Formula	System	Functional	Remark	Ga 1s binding energy shift in the initial-state approximation, relative to the Ga mean in the pristine film [eV]	Initial-state contribution to the Ga 1s binding energy shift, referenced to the same atom with no defect present [eV]
non-crystalline InGaZnO4	Ga atom (bonded to 4 O; to 5 O without the defect; 2.31 Å from the defect) at interstitial H (charge -1; as a hydroxyl; nearest metals Ga at 2.3 Å, Ga at 2.5 Å, Zn at 2.8 Å, In at 2.9 Å and In at 3.0 Å)	r²SCAN	not checked against measurements; a learned potential made the glass; it may ionize in a larger cell; metals trap two of the electrons, and in HSE06 such forms are almost never as stable as charge +1; includes a lasting rearrangement of the glass; without the cell's charged background, about 0.2 eV higher per unit of positive charge; with the core hole its sign may differ	0.09	0.04